Formula, System, Theory, Remark, d(projectile–nearest Si) [Å], Height of the topmost host atom minus that of the projectile [Å], E_kin of the projectile [eV]
structurally reorganized variant of NH2- and NH-bearing amorphous Si3N4, "one impact of a neutral 25 eV He atom, incident along the normal, on a line that passes 1.12 Å from N 4.2 Å below the top and 0.41 Å from Si 5.2 Å below the top, slab at 0 K, at the moment of the greatest force on the projectile", r2SCAN molecular dynamics, "the pseudopotentials make the closest collision's repulsion too low; one trajectory, not a mean; a learned potential made the glass", 0.92, 4.48, 9.17